- amorphous Ga-Zn oxide (Ga:Zn = 2:1), Ga atom (bonded to 5 O; 2.44 Å from the defect) at interstitial H (charge +1; as a hydroxyl; nearest metals Zn at 2.3 Å, Ga at 2.4 Å, Zn at 2.8 Å, Ga at 3.0 Å and Ga at 3.1 Å): HSE06 on r²SCAN geometries (remark: such values missed their lab check; a learned potential made the glass) gallium-71 quadrupolar coupling C_Q -11.4 MHz
- am-Ga2O3, Ga atom (bonded to 4 O; 3.84 Å from the defect) at an O vacancy with one H 2.5 Å away (charge -1; as H on metal; the missing O was bonded to 3 Ga; the metals nearest to the vacant site are Ga at 1.1 Å, Ga at 1.6 Å, Ga at 2.5 Å, Ga at 3.1 Å and Ga at 3.4 Å): HSE06 on r²SCAN geometries (remark: such values missed their lab check; a learned potential made the glass; metals trap two of the electrons) gallium-71 quadrupolar coupling C_Q -12.2 MHz
- amorphous In-Ga-O with In:Ga = 1:5, Ga atom (bonded to 5 O at 1.88 to 2.01 Å), pristine structure from quench run 8: r²SCAN with semicore states (remark: such values missed their lab check; a learned potential made the glass; the sign means little, as η is near 1) gallium-71 quadrupolar coupling C_Q 14.1 MHz
- amorphous Ga-Zn-O with Ga:Zn = 5:1, Ga atom (bonded to 4 O; 3.32 Å from the defect) at an O vacancy holding one H (charge -1; as H on metal; the missing O was bonded to 3 Ga; nearest metals Ga at 1.5 Å, Ga at 1.5 Å, Ga at 1.8 Å, Ga at 3.3 Å and Ga at 3.5 Å): LAK on r²SCAN geometries (remark: such values missed their lab check; a learned potential made the glass; metals trap two of the electrons) gallium-71 quadrupolar coupling C_Q 27.1 MHz
- amorphous indium gallium zinc oxide with an atomic ratio of In:Ga:Zn = 1:4:1, Ga atom (bonded to 4 O; 3.86 Å from the defect) at interstitial H (charge -1; as H on metal; nearest metals Zn at 1.6 Å, Ga at 1.8 Å, Ga at 2.4 Å, Ga at 2.8 Å and Ga at 2.9 Å): HSE06 on r²SCAN geometries (remark: such values missed their lab check; a learned potential made the glass; usually not the lowest form at this charge; includes a lasting rearrangement of the glass) gallium-71 quadrupolar coupling C_Q -31.9 MHz